Task: estimate the r2SCAN+rVV10 result for TaBr5 adsorbed on the clean Cu(111) surface (non-dissociative adsorption, θ = 1.14 nm⁻²) (remark: this method missed its lab check).
Answer: E_slab+ads − E_slab − E_ads,free -2.38 eV

Task: estimate the r2SCAN-D4//ωB97X-D3(BJ) result for the gas-phase DEA reaction CrOF4 + e⁻ → CrOF3 + F⁻ (remark: not checked against measurements; the double hybrid and the other functionals disagree).
Answer: thermochemical threshold E_th(0 K) -0.89 eV

Task: estimate the r2SCAN-D4//ωB97X-D3(BJ) result for the unimolecular gas-phase decomposition of Si(CF3)Cl3 to SiCl3 + CF3 (remark: not checked against measurements).
Answer: BDE(0 K) 3.29 eV

Task: estimate the DFT-r2SCAN result for a Zn atom (bonded to 6 O; to 5 O without the defect; 2.45 Å from the defect) at interstitial H (charge -1; as a hydroxyl; nearest metals Zn at 2.5 Å, In at 2.6 Å, In at 2.6 Å, Ga at 2.7 Å and Zn at 2.9 Å) in amorphous In-Ga-Zn-O (In:Ga:Zn = 5:1:6) (remark: such values missed their lab check; a learned potential made the glass; it may ionize in a larger cell; metals trap two of the electrons, and in HSE06 such forms are almost never as stable as charge +1).
Answer: ⁶⁷Zn quadrupolar coupling constant C_Q 4.9 MHz and EFG tensor asymmetry 0.38

Task: estimate the transition-state theory with Eckart tunneling on r2SCAN-D4//ωB97X-D3(BJ) result for the gas-phase reaction Hf(N(CH3)2)3Cp + cyclo[NHSiH2NHSiH2] → Hf(cyclo[NSiH2NHSiH2])(N(CH3)2)3 + CpH (second reactant: a molecular model of a silazane ring of two Si; surface modeled: silicon nitride) (remark: not checked against measurements; a structure keeps a stray imaginary mode).
Answer: log10 k at 100 °C (high-pressure limit, k in cm³ molecule⁻¹ s⁻¹) -27.1, log10 k at 200 °C (high-pressure limit, k in cm³ molecule⁻¹ s⁻¹) -24.8, log10 k at 300 °C (high-pressure limit, k in cm³ molecule⁻¹ s⁻¹) -23.3 and log10 k at 400 °C (high-pressure limit, k in cm³ molecule⁻¹ s⁻¹) -22.2

Q: What does ωB97M-V//ωB97X-D3(BJ) give for gas-phase fragmentation of the CoS⁻ anion to Co⁻ and atomic S (remark: not checked against measurements; a ground state's spin is unsure)?
A: The ΔE_diss(0 K) is 4.27 eV.

Task: estimate the rev-vdW-DF2 result for an ordered monolayer of the carboxylic acid C9H18O2 (R-COOH → RCOO* + ½ H2, R = octyl) on clean Ag(111) (2-molecule cell, 3.97 molecules/nm²).
Answer: number of gauche dihedrals in the tail chains 0 per cell, mean number of adsorbate–substrate bonds 3 per molecule and mean d(O_mol–Ag_surf) 2.38 Å

Q: What does CCSD(T)//ωB97X-D3(BJ) give for the SnI2 + H⁺ + 2e⁻ channel in the electron ionization of gas-phase SnHI2 (remark: not checked against measurements)?
A: The thermochemical threshold E_th(0 K) is 14.80 eV.

Q: What does DFT-HSE06 give for Ni_Si in diamond cubic Si (charge-state-specific ground-state geometry) (remark: the spin is unsure)?
A: The (0/-) charge transition level above the VBM is 0.63 eV, the rate of change with pressure of E_T − E_V for the (0/-1) level is 7 meV/GPa and the pressure coefficient of the energy separation from the (0/-1) level up to the CBM is -24 meV/GPa.
Experimentally, Si (Fd-3m) has a defect level above the valence band of 0.22 eV (for Ni, acceptor, atomic configuration uncertain, Hall effect or DLTS).

Task: estimate the r2SCAN+rVV10 result for a free-standing (111) slab of monoclinic (P21/c) HfO2 with 5 cation layers (after in-plane lattice relaxation, areas referred to the as-cut slab, bare surfaces) (remark: the same calculation in HSE06 missed its lab check; the k-mesh can miss a band edge).
Answer: mean bulk-based ionization potential (IP) of the top and bottom surfaces 7.34 eV

Q: What does PBEsol on rescaled r2SCAN geometries give for a freestanding 0.77-nm-thick (100)-oriented thin film of Ir in Fm-3m, cubic (4 atomic layers thick, top surface covered by an ordered oxygen overlayer at 6.7 atoms nm⁻², T = 300 K, current ∥ [001]) (remark: not checked against measurements)?
A: The Sharvin conductance per width G_Sh/W at a Fermi-level offset of -0.2 eV is 15.4 G₀/nm, the Sharvin conductance per width G_Sh/W at a Fermi-level offset of -0.1 eV is 15.1 G₀/nm, the Sharvin conductance per width G_Sh/W at a Fermi-level offset of +0.1 eV is 14.0 G₀/nm and the Sharvin conductance per width G_Sh/W at a Fermi-level offset of +0.2 eV is 13.8 G₀/nm.

Q: What does r2SCAN+rVV10 give for an S atom (bonded to 2 C, and to Rh of the surface) of intact adsorbed thiophene on clean Rh(111) (adsorption density 1.01 nm⁻²) (remark: at best metastable, as a reacted form is lower)?
A: The bond length d(S-C) is 1.80 Å, the S–Rh(surf) bond length is 2.26 Å and the vertical position with respect to the top non-H surface atom prior to adsorption is 2.3 Å.

Task: estimate the HSE06 on r2SCAN geometries result for an O atom (bonded to 3 In and 1 Ga; 2.78 Å from the defect) at interstitial H (charge -1; as a hydroxyl; nearest metals Zn at 2.4 Å, Ga at 2.5 Å, Zn at 3.0 Å, In at 3.2 Å and Ga at 3.3 Å) in amorphous In-Ga-Zn-O (In:Ga:Zn = 4:2:3) (remark: such values missed their lab check; a learned potential made the glass; it may ionize in a larger cell; metals trap two of the electrons, and in HSE06 such forms are almost never as stable as charge +1; includes a lasting rearrangement of the glass).
Answer: ¹⁷O NMR quadrupolar coupling parameter C_Q -2.94 MHz

Q: What does rev-vdW-DF2 give for adsorbed MoOBr2 on silicon-terminated MoSi2(10-11) (hexagonal polymorph) (remark: this method missed its lab check on binding energies)?
A: The free energy of adsorption with harmonic vibrational contributions at 200 °C and 10 Pa is -2.93 eV, the free energy of adsorption with harmonic vibrational contributions at 300 °C and 10 Pa is -2.62 eV and the free energy of adsorption with harmonic vibrational contributions at 400 °C and 10 Pa is -2.32 eV.

Task: estimate the LAK on r2SCAN geometries result for an O atom (bonded to 2 In and 2 Zn; 3.63 Å from the defect) at an O vacancy (charge +2; the missing O was bonded to 1 In, 1 Ga and 2 Zn; nearest metals Zn at 2.1 Å, Zn at 2.2 Å, In at 2.4 Å, Ga at 2.5 Å and In at 3.0 Å) in amorphous In-Ga-Zn-O (In:Ga:Zn = 2:1:3) (remark: such values missed their lab check; a learned potential made the glass).
Answer: ¹⁷O NMR quadrupolar coupling parameter C_Q -3.03 MHz

Task: estimate the ωB97M-V//PBE0-D3(BJ) in PySCF result for the gas-phase reaction CHCOH → CHCO + H.
Answer: ΔH_rxn at 298 K 294.2 kJ mol⁻¹

Q: What does DFT-r2SCAN give for O_N in c-BN (remark: this charge state isn't settled)?
A: The minimum O–B interatomic distance in charge state 0 is 1.55 Å and the displacement of O from the lattice site in charge state 0 is 0.19 Å.

Task: estimate the PBE0-D3(BJ)//ωB97X-D3(BJ) result for the gas-phase protolysis Mo(CH2CHCH2)Cp(CO)2 + HI → MoCpI(CO)2 + CH3CHCH2 (remark: the same calculation in ωB97M-V missed its lab check on activation energies; DFT didn't confirm the whole path; part of the path wasn't followed, so the barrier may be higher).
Answer: activation enthalpy ΔH‡ at 298 K relative to separated reactants (singlet pathway) 40.5 kJ mol⁻¹

Q: What does ωB97M-V/C-PCM//B3LYP-D4 give for Si–N bond cleavage by HF together with H3O⁺ in the silicon nitride cluster model Si(NH2)3-N(SiH3)2 in aqueous solution (reactants plus 3 explicit H2O, preformed etchant complex conc. 1 M, associative mechanism) (remark: this method missed its lab check; in ωB97M-V/SMD it lies below a neighboring minimum, so is no barrier from that side)?
A: The relative Gibbs energy of TS2 (2 H transfers, 25 °C, separated reactants = 0) is -42.7 kJ mol⁻¹ and the Gibbs free energy change at 25 °C from the isolated reactants to the third transition state (transfer of hydrogen) is -89.4 kJ mol⁻¹.

Q: What does DFT-r2SCAN give for the 11 O atoms (those within 4 Å of the defect) at an O vacancy (charge 0; the missing O was bonded to 1 Ga and 3 Zn; nearest metals Zn at 1.4 Å, Zn at 1.6 Å, Zn at 2.0 Å, Ga at 2.5 Å and Zn at 2.9 Å) in amorphous In-Ga-Zn oxide (In:Ga:Zn = 1:3:6) (remark: not checked against measurements; a learned potential made the glass)?
A: The initial-state ⟨E_B(defect) − E_B(no defect)⟩ for the O 1s level of the same atoms is 0.04 eV.

Task: estimate the DFT-r2SCAN result for a Zn atom (bonded to 4 O; 3.65 Å from the defect) at an O vacancy holding one H (charge -1; as H on metal; the missing O was bonded to 3 Ga; nearest metals Ga at 1.6 Å, Ga at 1.8 Å, Ga at 2.1 Å, Ga at 3.4 Å and Ga at 3.6 Å) in amorphous In-Ga-Zn-O (In:Ga:Zn = 1:3:2) (remark: such values missed their lab check; a learned potential made the glass; metals trap two of the electrons, and in HSE06 such forms are almost never as stable as charge +1).
Answer: ⁶⁷Zn quadrupolar coupling constant C_Q 19.3 MHz and EFG tensor asymmetry 0.87

Q: What does r2SCAN+rVV10 give for vacancy–substitutional complex V_S–Ta_Mo in a freestanding 2H-MoS2 sheet (remark: such values missed their lab check)?
A: The (+/0) charge transition level above the VBM is -0.26 eV, the (+/0) charge transition level below the CBM is 2.03 eV, the ε(+1/0) − E_vac is -6.42 eV, the (0/-) charge transition level above the VBM is 0.64 eV, the (0/-) charge transition level below the CBM is 1.13 eV and the ε(0/-1) − E_vac is -5.52 eV.

Q: What does DFT-HSE06 give for amorphous indium gallium oxide (1:5 In:Ga) with one O replaced by Cl (relative to half a molecule each of Cl2 and O2, electron chemical potential at the CBM, O site originally bonded to Ga at 1.87, 1.91 and 1.92 Å) (remark: a learned potential made the glass; not checked against measurements; one site in one model)?
A: The defect formation energy, q = +1 is 2.37 eV and the defect formation energy, q = -1 is 4.20 eV.

Q: What does DFT-r2SCAN give for Cu_Ni in intermetallic NiAl in Pm-3m, cubic (remark: not checked against measurements)?
A: The heat of solution of copper (references: bulk Cu and bulk Ni) is 0.76 eV.

Q: What does r2SCAN with HSE06 band edges give for As_i in rutile GeO2 in P4_2/mnm, tetragonal (optimal growth conditions for doping, As at 0 eV on a chemical-potential scale where the pure element is 0) (remark: a lower state may be missing; not checked against measurements)?
A: The E_f(q = +2, E_F = E_VBM) is 2.24 eV and the E_f(q = +1, E_F = E_VBM) is 5.16 eV.

Task: estimate the scalar-relativistic MP2 result for an isolated neutral Ga–Ba atom pair (lowest-energy state found, with respect to the isolated atoms) (remark: not checked against measurements).
Answer: potential energy of interaction with the atoms 0.9 Å apart 301.7 eV, potential energy of interaction with the atoms 1 Å apart 191.8 eV, potential energy of interaction with the atoms 1.1 Å apart 126.7 eV, potential energy of interaction with the atoms 1.2 Å apart 85.90 eV, potential energy of interaction with the atoms 1.3 Å apart 59.05 eV and potential energy of interaction with the atoms 1.4 Å apart 40.86 eV

Task: estimate the DD-PBE0 result for oxygen vacancy in amorphous In–Ga–O (In:Ga = 1:1) (180-atom cell, configuration 5) (remark: a learned potential made the glass; not checked against measurements).
Answer: percolation barrier for migration, referenced to the deepest site, charge +2 0.89 eV

Q: What does r2SCAN+rVV10 give for the reaction MoCl5 → MoCl4* + Cl* at a full inhibitor layer of butanethiol (bound by BuSH + OH* → C4H9S* + H2O; 5.7 per nm²) on native cobalt oxide, modelled as wurtzite CoO(0001) with 5.7 bridging OH/nm² (surface cell area 1.40 nm²) (remark: not checked against measurements; a higher saddle may lie on the way; a surface atom is drawn up, over an unknown barrier; from a constrained structure, not a true saddle; its electronic state is in doubt; the top may be a constrained point on the way into the layer)?
A: The transition-state energy relative to the separated reactants is 1.33 eV and the increase in TS energy caused by the inhibitor, relative to the uninhibited surface, each at its best site is 5.41 eV.

Task: estimate the B2GP-PLYP-D3(BJ)//ωB97X-D3(BJ) result for the gas-phase DEA reaction CF3 + e⁻ → CF2⁻ + F (remark: not checked against measurements).
Answer: thermochemical threshold E_th(0 K) 3.42 eV

Q: What does optB88-vdW//r2SCAN+rVV10 give for the reaction [CHO2]* + Ru(tmm)(CO)3 → [CHO2]Ru(tmm)(CO)2* + CO (Ru(tmm)(CO)3 = tricarbonyl(trimethylenemethane)ruthenium) at a full inhibitor layer of HCOOH (bound by HCOOH + OH* → CHO2* + H2O; 1.4 per nm²), less one molecule per cell, on methylated amorphous SiO2 (a model of SiOCH), with 2.8 Si-CH3 and 1.4 OH per nm² (1.45 nm² cell) (remark: not checked against measurements; one patch of a glass that a learned potential made; the slab may have a lower form)?
A: The reaction energy before product desorption, relative to the separated reactants is 0.62 eV and the reaction energy to the fully separated products, referenced to the separated reactants is 0.91 eV.

Q: What does ωB97M-V/SMD//B3LYP-D4 give for the third intermediate in the aqueous cleavage of the Si-O bond of SiF3-OSi(OH)3 (a cluster model of SiO2) by water (helped by HF) (3 further explicit waters, etchant at 1 mol/L, associative path; at this point: adduct)?
A: The Wiberg bond order between the central Si and the leaving O is 0.42, the charge of the central Si in Knizia's intrinsic atomic orbital scheme is 2.04 e and the IAO charge q(O) of the leaving atom is -0.88 e.

Task: estimate the DD-RSH-CAM result for interstitial Cu in rhombohedral YOF in R-3m.
Answer: minimum Cu–O interatomic distance in charge state +3 1.97 Å, minimum Cu–O interatomic distance in charge state +2 1.88 Å, minimum Cu–O interatomic distance in charge state +1 2.03 Å and minimum Cu–O interatomic distance in charge state -1 2.41 Å